Simulation summary

AM05 predicts that ordered ZrMo₀.₅W₀.₅Si in C2/m (remark: doubtful: it includes the strain energy of another functional's geometry) has a ΔH_mix relative to ZrMoSi (I4/mmm) and ZrWSi (I4/mmm) of 0.88 meV per atom.